Simulation summary

With PBEsol on r2SCAN geometries, we obtain for an O vacancy (2.1 Å into the orthorhombic Hf0.5Zr0.5O2 from the electrode's outer plane that the polarization points towards; nearest its centre are O at 1.8 Å, Zr at 2.2 Å and Zr at 2.3 Å) in a stack of W(001)/Hf$_{0.5}$Zr$_{0.5}$O$_2$ (orthorhombic)/W(001) + 6.0 O/nm² (remark: atoms' shifts narrowly missed their lab check; one small model of the interface; the stack has a lower, rebuilt form) a W 4f ΔBE due to the defect (initial state, single atom, r = 3.4 Å from the defect centre) of 0.16 eV, a Hf 4f ΔBE due to the defect (initial state, single atom, r = 3.4 Å from the defect centre) of 0.20 eV, an initial-state O 1s core-electron binding energy shift (ΔCEBE) induced by the defect on one atom lying 3.6 Å from its centre, the lower in value of 2 classes at that radius of 0.11 eV, a defect-induced chemical shift of the oxygen 1s binding energy (initial state, one atom, higher-valued of 2 environments at 3.6 Å from the defect centre) of 0.18 eV and a Zr 3d ΔBE due to the defect (initial state, single atom, r = 3.7 Å from the defect centre) of 0.13 eV.